DFT results

- ordered MnCo$_{4}$Al$_{1.5}$In$_{1.5}$ in Pm, No. 6: HSE06 hybrid DFT electronic DOS in a window of about ±0.4 eV centered on the Fermi energy 0.350 states/eV per atom, spin polarization P close to the Fermi level -29.04 %, max. atomic spin moment m$_{s}$ 3.810 μB
- V$_{3}$W$_{2}$Al intermetallic in P4/mmm, No. 123, (101) surface plane, 11.7 Å thick: r2SCAN meta-GGA average nearest-neighbor distance 2.564 angstrom, z$_{max}$ − z$_{min}$ of the slab's atomic positions 10.46 angstrom, minimum distance between any two atoms 2.435 angstrom
- magnesium niobium sulfide (MgNb$_{2}$S$_{4}$) in Pnnm, No. 58: r²SCAN+rVV10 calculated smallest direct gap 1.125 eV
- rubidium magnesium silver telluride (RbMgAgTe$_{2}$) in I$\bar{4}$m2, No. 119: SevenNet-0 (machine-learned potential) B$_{0}$ 12 GPa
- ScTiPd$_{6}$ intermetallic in P4/mmm, No. 123, neutral point defect V$_\text{Pd}$ (next to 8 Pd and 4 Ti), pure-element reservoirs, 32-atom supercell: optB88-vdW (remark: doubtful: it includes the strain energy of another functional's geometry) ΔE$_{f}$ 1.78 eV
- ferroelectric LiTaO3 in R3c, Cd substituting for Ta, 1 in 8: DFT (PBEsol) net spin magnetic moment per cell 0.994 μB, max. atomic spin moment m$_{s}$ 0.137 μB
- Li4BaBi2 in R-3m, (10-10) surface, 7.0 Å film: r²SCAN+D3(BJ) (remark: doubtful: the cells may differ in a second way, such as a distortion that only some of them made, so their differences needn't come from the stated change) conduction band minimum below the vacuum level 2.88 eV
- hafnium platinum silicide (HfPtSi) in P2$_{1}$/m, No. 11: rev-vdW-DF2 (remark: doubtful: it includes the strain energy of another functional's geometry) ΔE$_{f}$ -1.13 eV per atom
- UNCl (uranium nitride chloride) in P4/nmm, No. 129, point defect La$_\text{U}$, 1-in-8 replacement: DFT (PBEsol) net spin magnetic moment per cell 13 μB, max. atomic spin moment m$_{s}$ 1.481 μB
- PtZn3 in Pmmn: DFT (PBEsol) electronic DOS in a window of about ±0.4 eV centered on the Fermi energy 0.272 states/eV per atom
- In3GaSe3S in Pmc21, sheet, 2 layers: rVV10 calculated E$_{g}$ 0.82 eV
- α-technetium trichloride, point defect Fe$_\text{Tc}$, 1-in-6 replacement: DFT-LDA (remark: doubtful: it includes the strain energy of another functional's geometry) substitution energy 2.35 eV
- cesium rubidium mercury telluride (CsRbHgTe) in F$\bar{4}$3m, No. 216, neutral point defect V$_\text{Hg}$, pure-element reservoirs, 32-atom supercell: DFT (PBEsol) ΔE$_{f}$ -0.12 eV
- Y$_{2}$IrGa$_{3}$ intermetallic in P6$_{3}$/mmc, No. 194, point defect Si$_\text{Ga}$, 1-in-18 replacement: BLYP electronic DOS in a window of about ±0.4 eV centered on the Fermi energy 0.615 states/eV per atom
- Si$_{3}$CSn$_{2}$ in Cm, No. 8, neutral point defect V$_\text{Si}$ (site 3 of 3), pure-element reservoirs, 36-atom supercell: r2SCAN meta-GGA ΔE$_{f}$ 3.04 eV
- ordered Zr$_{0.25}$Ti$_{0.75}$Ge$_{0.75}$Si$_{1.25}$ in P2, No. 3, point defect Ga$_\text{Ge}$ (next to 2 Ge, 7 Si, 3 Ti and 2 Zr), 1-in-9 replacement: DFT (PBEsol) electronic DOS in a window of about ±0.4 eV centered on the Fermi energy 0.396 states/eV per atom
- ordered Zr$_{0.5}$Ti$_{0.5}$IrCoZn in P$\bar{4}$m2, No. 115, point defect Ta$_\text{Zr}$, 1-in-4 replacement: r2SCAN meta-GGA a-axis lattice constant 4.251 angstrom, length of lattice vector c 6.111 angstrom, average of the 8 shortest interatomic distances from the doping site 2.613 angstrom, lattice volume change on a per-atom basis -0.749 %
- PtPd2Al in I4/mcm, (101) surface, 8.9 Å film: DFT-LDA work function Φ 5.20 eV
- La$_{4}$SbTe$_{7}$ in P$\bar{4}$m2, No. 115, neutral point defect V$_\text{Te}$ (site 5 of 5), pure-element reservoirs, 24-atom supercell: HSE06 hybrid DFT (remark: doubtful: it includes the strain energy of another functional's geometry) ΔE$_{f}$ 3.62 eV
- YAl intermetallic in Cmcm, No. 63, (001) surface plane, 8.8 Å thick: r2SCAN meta-GGA work function Φ 3.49 eV
- titanium niobium germanide (TiNb$_{2}$Ge$_{6}$) in C222, No. 21, neutral point defect V$_\text{Ge}$ (next to 5 Ge, 2 Nb and 3 Ti), pure-element reservoirs, 36-atom supercell: HSE06 hybrid DFT (remark: doubtful: it includes the strain energy of another functional's geometry) ΔE$_{f}$ 2.13 eV
- ScGaAl in P-6m2: HSE06 hybrid DFT electronic DOS in a window of about ±0.4 eV centered on the Fermi energy 0.294 states/eV per atom
- Heusler Ni$_{2}$CuSb(110) surface, 4.2 Å thick: SevenNet-l3i5 (machine-learned potential) surface energy γ 0.82 J m⁻²
- barium palladium germanide (Ba$_{2}$PdGe) in R3m, No. 160, (11$\bar{2}$0) surface plane, 9.0 Å thick: vdW-DF3-opt1 work function Φ 2.82 eV